Simulation summary

* germanium dioxide (space group Pna2_1): r²SCAN highest longitudinal-optic (LO) polar mode frequency 965 1/cm
* O6 Ta3 Ti1 (space group R-3): r2SCAN+U highest longitudinal-optic (LO) polar mode frequency 752 1/cm
* Ga3 In1 O6 (space group P-1): r²SCAN highest longitudinal-optic (LO) polar mode frequency 779 1/cm
* Ge1 Li1 Nd1 O4 (space group Pbcn): r²SCAN highest longitudinal-optic (LO) polar mode frequency 836 1/cm
* In2Ge2O7 (space group Fd-3m): r²SCAN highest longitudinal-optic (LO) polar mode frequency 743 1/cm
* Ba3 Fe3 Nb1 O14 Si2 (space group P321): r2SCAN+U and HSE06 highest longitudinal-optic (LO) polar mode frequency 1014 1/cm
* CaMo2O4 (space group Pmmn): r2SCAN+U and HSE06 highest longitudinal-optic (LO) polar mode frequency 625 1/cm
* Cu1 Mg14 Ni1 O16 (space group P4/mmm): r2SCAN+U and HSE06 highest longitudinal-optic (LO) polar mode frequency 706 1/cm
* rucklidgeite (PbBi2Te4) (space group R-3m): r2SCAN and r2SCAN+rVV10 highest longitudinal-optic (LO) polar mode frequency 141 1/cm
* Se1 Te4 Zn5 (space group P3m1): r2SCAN and r2SCAN+rVV10 highest longitudinal-optic (LO) polar mode frequency 232 1/cm
* germanium monoxide (space group P2_12_12_1): r²SCAN highest longitudinal-optic (LO) polar mode frequency 662 1/cm
* K2Sn(NH2)6 (space group R-3): r²SCAN highest longitudinal-optic (LO) polar mode frequency 3505 1/cm
* Ga1 In1 S3 (space group P6_1): r²SCAN highest longitudinal-optic (LO) polar mode frequency 392 1/cm
* tetragonal strontium nickel tungstate: r2SCAN+U and HSE06 highest longitudinal-optic (LO) polar mode frequency 768 1/cm
* barium tellurite (space group P2_1/m): r²SCAN highest longitudinal-optic (LO) polar mode frequency 763 1/cm
* B1 Te1 (space group R-3m): r2SCAN and r2SCAN+rVV10 highest longitudinal-optic (LO) polar mode frequency 521 1/cm
* Lu5Ru2O12 (space group C2/m): r2SCAN and PBEsol+U highest longitudinal-optic (LO) polar mode frequency 798 1/cm
* antiperovskite Sr3GeO (space group Pnma): r2SCAN and r2SCAN+rVV10 highest longitudinal-optic (LO) polar mode frequency 371 1/cm
* barium zirconate (space group Imma): r²SCAN highest longitudinal-optic (LO) polar mode frequency 691 1/cm
* TlC3H2S (space group P-1): r²SCAN highest longitudinal-optic (LO) polar mode frequency 3172 1/cm
* BaErCuS3 (space group Cmcm): r²SCAN highest longitudinal-optic (LO) polar mode frequency 315 1/cm
* Al1 Bi1 Pt2 Zr2 (space group I-42d): r²SCAN highest longitudinal-optic (LO) polar mode frequency 293 1/cm
* F1 O7 Ru1 Ta2 (space group Cmmm): r2SCAN and HSE06 highest longitudinal-optic (LO) polar mode frequency 864 1/cm
* O6 Pt1 Te1 Zn1 (space group P4_2nm): r²SCAN highest longitudinal-optic (LO) polar mode frequency 774 1/cm